Computed values

| crystal | space group | case | method | result |
|---|---|---|---|---|
| Mn2Co3Al | Cmmm | -0.5% uniaxial deformation along [001] | PBEsol+DMFT | maximum PM-phase persistent d-shell moment 3.148 μ_B; largest instantaneous d-shell magnetic moment 3.394 μ_B |
| FeCoRuGe | P3m1 | P3m1-type order, 67% pairs of dissimilar atoms | r2SCAN | V/N 12.5 Å^3/atom |